Simulation summary

With transition-state theory on HSE06-D3(BJ)//r2SCAN+rVV10 with a CCSD(T) cluster correction, we obtain for the reaction AsH3(g) + Cl* → AsH2* + HCl(g) (exchange with a surface group; the two bonds swap partners) at a surface Si atom on chlorine-terminated Si(111) surface (in-plane supercell area of 1.15 nm²) (remark: not checked against measurements) a log10 of the barrier-crossing rate in s⁻¹ per vacant site from the gas phase at 400 °C and 1 Torr of -16.8, a log10 of the barrier-crossing rate in s⁻¹ per vacant site from the gas phase at 600 °C and 1 Torr of -12.4, a log10 of the barrier-crossing rate in s⁻¹ per vacant site from the gas phase at 800 °C and 1 Torr of -9.6 and a log10 of the barrier-crossing rate in s⁻¹ per vacant site from the gas phase at 1000 °C and 1 Torr of -7.7. With transition-state theory on HSE06-D3(BJ)//r2SCAN+rVV10, we obtain for the etch step (*N)2(*NH)SiF + NH3(g) → (*N)2SiF(NH2)···*NH2 (NH3 adding across the Si-N back bond (to *NH)) on (0001) face of beta-Si₃N₄ carrying 6.0 NH₂ and 6.0 NH groups per square nanometer (simulation cell of 1.50 nm²) (remark: r2SCAN+rVV10 missed its lab check on barriers; a higher saddle may lie on the way) a log₁₀ of the barrier-crossing rate (s⁻¹ per free site) from the gas phase at 25 °C and 1 Torr of -30.6, a log₁₀ of the barrier-crossing rate (s⁻¹ per free site) from the gas phase at 250 °C and 1 Torr of -16.6, a log₁₀ of the barrier-crossing rate (s⁻¹ per free site) from the gas phase at 600 °C and 1 Torr of -9.0, a log10 k (k in s⁻¹, reaction from the adsorbed state, 25 °C) of -26.4, a log10 k (k in s⁻¹, reaction from the adsorbed state, 250 °C) of -10.6 and a log10 k (k in s⁻¹, reaction from the adsorbed state, 600 °C) of -2.1. With transition-state theory on r2SCAN+rVV10, we obtain for the reaction O-H* + BBr3 → O-BBr2* + HBr (first ligand exchange) on α-cristobalite SiO₂(101) with single silanols (one OH per surface Si) at 4.9 per nm² (A = 1.63 nm² per surface cell) (remark: this method missed its lab check on barriers) a log10 r (r in s⁻¹ per free site), from the gas phase at 1 Torr and 300 °C of 4.3, a log10 r (r in s⁻¹ per free site), from the gas phase at 1 Torr and 400 °C of 3.7, a log10 of the surface reaction rate constant in s⁻¹, starting from the adsorbed state, at 100 °C of 9.2, a log10 of the surface reaction rate constant in s⁻¹, starting from the adsorbed state, at 200 °C of 9.9, a log10 of the surface reaction rate constant in s⁻¹, starting from the adsorbed state, at 300 °C of 10.3 and a log10 of the surface reaction rate constant in s⁻¹, starting from the adsorbed state, at 400 °C of 10.6. Calculations on the etch step Cl2(g) → Cl (held as an anion, near the surface but with no covalent bond to it) + Cl (on the site's own Si and its neighbour Ge), with the surface's Si-Ge parted (the first reaction of Cl2 near the Si-Ge back bond of (*Ge)(*GeCl)(*Si)SiCl) on Si0.5Ge0.5(100)-(2×1), with one Cl on each dimer atom (1.22 nm² cell) with transition-state theory on RPBE//r2SCAN+rVV10 (remark: r2SCAN+rVV10 missed its lab check on barriers; another bond may react more easily; one random arrangement of the alloy) yield a log10 r (r in s⁻¹ per free site) from the gas phase at 1 Torr, 25 °C of -17.2, a log10 r (r in s⁻¹ per free site) from the gas phase at 1 Torr, 250 °C of -8.7 and a log10 r (r in s⁻¹ per free site) from the gas phase at 1 Torr, 600 °C of -4.1. Calculations on the reaction BH3(g) → BH2* + H* (dissociative adsorption; BH2 goes to the Ge rest atom and H to the Ge adatom) at an adatom and the nearest rest atom (bare Ge and bare Ge) on clean Ge(111)-2×2 with adatoms (1.66 nm² cell) with transition-state theory on rev-vdW-DF2//r2SCAN+rVV10 (remark: r2SCAN+rVV10 missed its lab check on barriers; other bonds change too) yield a log10 r (r in s⁻¹ per free site), from the gas phase at 1 Torr and 300 °C of 2.4, a log10 r (r in s⁻¹ per free site), from the gas phase at 1 Torr and 400 °C of 2.4, a log10 r (r in s⁻¹ per free site), from the gas phase at 1 Torr and 500 °C of 2.4, a log10 of the surface reaction rate constant in s⁻¹, starting from the adsorbed state, at 300 °C of 2.8, a log10 of the surface reaction rate constant in s⁻¹, starting from the adsorbed state, at 400 °C of 4.2 and a log10 of the surface reaction rate constant in s⁻¹, starting from the adsorbed state, at 500 °C of 5.2.